PW91 predicts that cubic germanium antimonide [F-43m] (remark: doubtful: it includes the strain energy of another functional's geometry) has an energy relative to the rocksalt structure of 114.7 meV/atom.

LDA predicts that orthorhombic lead(II) selenide [Cmcm] (remark: doubtful: it includes the strain energy of another functional's geometry) has an energy relative to the rocksalt structure of 46.82 meV/atom.